DFT results

With r2SCAN+U, we obtain for Ba2CuZnFe2F14 (C2/c) a Cu magnetic moment of -0.76 Bohr magnetons and a Fe magnetic moment of 4.06 Bohr magnetons.
Calculations on FrU(PO4)2 (P-3m1) with r2SCAN+U yield a U magnetic moment of 0.89 Bohr magnetons.